B11 TiAu [P4/nmm], Pt substituting for Ti, 1 in 16 by HSE06 => substitution energy E_sub 0.29 eV
AlIn₂N₂As [Imm2], germanium on the indium site (Ge(In)), 1 out of 10 by HSE06 => substitution energy E_sub 1.20 eV
AlTa₃C₂ MAX phase, molybdenum on the tantalum site (Mo(Ta)) (3-fold site), 1 out of 24 by SOGGA11 (remark: doubtful: it includes the strain energy of another functional's geometry) => substitution energy E_sub 0.83 eV
Sn₃Ge₄SeTe₆ [R3m], phosphorus on the selenium site (P(Se)), 1 out of 4 by MACE-MPA-0 (machine-learned potential) => substitution energy E_sub 1.05 eV
Bi2Al4O9 [Pbam], As substituting for O (site 3 of 4), 1 in 18 by MACE-MPA-0 (machine-learned potential) => substitution energy E_sub 7.68 eV
tantalum disulphide (TaS₂) [R3̄m], manganese on the tantalum site (Mn(Ta)), 1 out of 8 by optB88-vdW (remark: doubtful: it includes the strain energy of another functional's geometry) => substitution energy E_sub 1.64 eV
ε-Al₈Fe₅, germanium on the aluminum site (Ge(Al)) (11-fold site), 1 out of 16 by MACE-MPA-0 (machine-learned potential) => substitution energy E_sub 0.44 eV
AgCo₄Hf [F4̄3m], lead on the silver site (Pb(Ag)), 1 out of 4 by HSE06 (remark: doubtful: it includes the strain energy of another functional's geometry) => substitution energy E_sub -0.29 eV
Au₂K₃RbP₂ [Pm], strontium on the potassium site (Sr(K)) (site 2 of 3), 1 out of 12 by r2SCAN (remark: doubtful) => substitution energy E_sub 0.27 eV
Al₃Rh₂Hf₃ [P6̄2m], germanium on the aluminum site (Ge(Al)), 1 out of 9 by MACE-MPA-0 (machine-learned potential) => substitution energy E_sub -0.15 eV
MoIrO₅ [Amm2], aluminum on the iridium site (Al(Ir)), 1 out of 4 by PBEsol => substitution energy E_sub -5.35 eV
L12 SnPd₃, antimony on the palladium site (Sb(Pd)), 1 out of 24 by LDA (remark: doubtful: it includes the strain energy of another functional's geometry) => substitution energy E_sub 1.38 eV
CaIn2Bi2 [P63/mmc], Ta substituting for Ca, 1 in 6 by HSE06 (remark: doubtful: it includes the strain energy of another functional's geometry) => substitution energy E_sub 5.44 eV
scheelite-type barium molybdate(VI) [I4₁/a], palladium on the molybdenum site (Pd(Mo)), 1 out of 4 by r2SCAN+rVV10 => substitution energy E_sub 11.46 eV
IrNb [Pmma], hafnium on the niobium site (Hf(Nb)) (site 1 of 2), 1 out of 12 by HSE06 => substitution energy E_sub -0.31 eV
Al₂BP₂As [I4̄m2], antimony on the phosphorus site (Sb(P)), 1 out of 18 by WC (remark: doubtful: it includes the strain energy of another functional's geometry) => substitution energy E_sub 1.18 eV